Calculated properties

## o-HfO2 in Pca21, No. 29, Ti_Hf, charge -2, spin 1, about C1 symmetry, nucleus: O with 2 Hf at 2.03 to 2.04 Å and 1 Ti at 2.15 Å, 2.15 Å from the atom with the most spin
DFT-HSE06 results
remark: the electron may be partly the host's own
¹⁷O principal hyperfine coupling constant (smallest in magnitude): 3.11 MHz
¹⁷O A-tensor eigenvalue of intermediate magnitude: 3.58 MHz
¹⁷O principal hyperfine coupling constant (largest in magnitude): 4.21 MHz
core spin-polarisation contribution to A_iso(¹⁷O): -0.14 MHz